We ran mBEEF on tetragonal cadmium gallate in P4̄2m, tetragonal and found that its average electron effective mass is 0.28 m₀.